Sc₃Zr₂N₄ (R3̄m); DFT (r2SCAN); ρ(300 K) for 8 nm × 8 nm wire (r2SCAN, SOC-corrected where applicable): 36.6 μΩ-cm; electron Drude lifetime τD at room temperature from r2SCAN, with spin–orbit correction if any: 11.7 fs; Ziman resistivity ρe-ph at T = 77 K (r²SCAN plus SOC correction, if any): 2.15 μΩ-cm; ħω_p (r²SCAN): 3.53 eV; temperature coefficient of the phonon-limited resistivity at room temperature (r2SCAN, with any spin-orbit correction): 0.451 % per K; r2SCAN electrical resistivity anisotropy ratio (max/min, including any SOC correction): 6.26
La₁₁Ru₄Cd₉ (Cmmm), (120) surface; DFT (r2SCAN); workfunction: 2.86 eV
CrVO4-type VPO₄; r2SCAN+U; calculated bandgap energy: 1.50 eV
BeAl₂SiN₄ (Pc); hybrid DFT (HSE06); enthalpy of formation: -1.39 eV per atom
Hf₂ReMn₃ (P6₃/mmc); r2SCAN+DMFT at 600 K with a fixed double counting, paramagnetic, with an assumed rate for phonons; dc resistivity ρ at T = 600 K (DMFT): 83 μΩ-cm; paramagnetic DMFT Seebeck coefficient at 600 K: -1 μV/K
Ga₂AlAsTe₃ (P1); DFT (r2SCAN); calculated lowest direct bandgap: 1.43 eV
MgGeTeO₆ (P3̄1c); hybrid DFT (HSE06); calculated lowest direct bandgap: 5.00 eV; mass density: 5.47 g/cm3; formation energy ΔEcp relative to the most competing phases: -10 meV/atom
Pb3SiO8 (Immm), (121) surface; DFT (r2SCAN); E_surf: 0.64 J m⁻²
Y₂CuS (Cmcm); DFT (r2SCAN); λ × mean-squared phonon energy from r2SCAN (SOC correction included, if any): 101 meV²; logarithmic average phonon frequency ω_log in r2SCAN, including any spin-orbit correction: 13.8 meV
CaCo2Ge2 (I4/mmm), (105) surface; DFT (r2SCAN); E_surf: 1.22 J m⁻²
Ba₂Ag₂Sn (C2/c), (100) surface; r2SCAN+rVV10; E_surf: 0.72 J m⁻²
CsPd₂O₃ (R3̄m); DFT (r2SCAN); volume: 18.8 Å^3/atom
SrFe₂(SeO₃)₄ (P2/m); r2SCAN+U; magnetic moment per atom: 0.00 μB per atom
Hf₄ZrC₄ (P1̄); DFT (r2SCAN); enthalpy of formation: -1.00 eV per atom
CuGa2AsTe2 (I-4m2); hybrid DFT (HSE06); calculated lowest direct bandgap: 0.94 eV
Cu₂ZnGeTeSe₃ (Cm); DFT (r2SCAN); rigidity modulus: 29 GPa; E-modulus: 75 GPa
MgSnAsP (I212121); Boltzmann equation in r2SCAN+rVV10; off-diagonal share of the lattice thermal conductivity at room temperature from r2SCAN Boltzmann transport: 0.64 %; highest-to-lowest directional ratio of lattice thermal conductivity κl at room temperature obtained by solving the BTE with r2SCAN force constants: 1.07; minimum over directions of the lattice thermal conductivity κl at room temperature from r2SCAN Boltzmann transport: 12.28 W/(m·K); average frequency-normalised phonon linewidth at room temperature (Boltzmann transport, r2SCAN): 0.84 %; orientation-averaged phonon thermal conductivity at room temperature from r²SCAN Boltzmann transport calculations: 12.75 W/(m·K)
Sc₄CSb₂ (I4/mmm); DFT-PBEsol; enthalpy of formation: -0.92 eV per atom
B3 MgS; MPB, on r2SCAN+rVV10 with the gap of HSE06; minimum pitch between two waveguides at 633 nm: 1133 nm
R-Nb₂O₅; r2SCANh, of the electrons alone, at long wavelengths; n_max − n_min: 0.075; n: 2.107 [expt.: Nb2O5 (B, C2/c): refractive index 2.64 (at 632.8 nm)]
CdIn₂GeN₄ (I4̄2m), temperature: 300, mass of: N, mass: 100.0; Boltzmann equation in r2SCAN+rVV10, with N's mass set to 100; directionally averaged κL at room temperature from the r2SCAN phonon BTE with one element's mass altered: 22.06 W/(m·K); largest principal value of the r2SCAN BTE lattice thermal conductivity tensor at room temperature with the mass of one element artificially altered: 22.22 W/(m·K); lattice thermal conductivity along the least conductive direction at room temperature (BTE, r2SCAN, one element's atomic mass modified): 21.74 W/(m·K); lattice thermal conductivity anisotropy κ_max/κ_min at room temperature with one element's mass changed (BTE, r2SCAN): 1.02; κ_lat (avg., isotopically pure, 300 K, r2SCAN-BTE, mass of one element modified): 22.32 W/(m·K); mean relative phonon linewidth at room temperature (BTE, r2SCAN, one element's mass changed): 0.49 %
Sm₂Ru (Pnma); DFT (r2SCAN); volume: 25.0 Å^3/atom
AlGeP (R3m), temperature: 300; Boltzmann equation in the hybrid HSE06; HSE06-BTE ⟨κl⟩ at room temperature: 45.82 W/(m·K); phonon thermal conductivity κph in the direction where it is lowest, from the Boltzmann equation with HSE06 at room temperature: 28.21 W/(m·K); max/min LTC anisotropy at room temperature (DFT-HSE06 + BTE): 1.94; average phonon linewidth-to-frequency ratio at room temperature from the Boltzmann transport equation with HSE06: 0.37 %; relative coherence contribution to the lattice thermal conductivity at room temperature (BTE, HSE06): 0.18 %
Mg₃TeSe₂ (Cmc2₁), temperature: 300, mass of: Mg, mass: 50.0; Boltzmann equation in r2SCAN, with Mg's mass set to 50; off-diagonal share of the phonon thermal conductivity at room temperature from r2SCAN Boltzmann transport with one atomic species assigned a different mass: 1.46 %; four-phonon contribution to the total scattering rate of heat-carrying phonons at room temperature with one element's mass modified (BTE, r2SCAN): 13.6 %; phonon mean free path at 50% cumulative lattice thermal conductivity at room temperature (BTE, r2SCAN, one element's mass changed): 105.5 nm; κph,a (300 K, r2SCAN BTE, modified mass for one atomic species): 7.73 W/(m·K); phonon thermal conductivity along the b axis at room temperature from r²SCAN Boltzmann transport calculations with the mass of one atomic species modified: 8.20 W/(m·K); κph ∥ c (300 K, phonon BTE, DFT-r2SCAN, modified mass for one element): 9.17 W/(m·K)